Computed values

Formula, Symmetry, Case, Functional, Remark, Substitutional energy [eV]
HgZnSe2, P-4m2, "As substituting for Se, 1 in 16", r2SCAN+D4, doubtful: it includes the strain energy of another functional's geometry, 1.61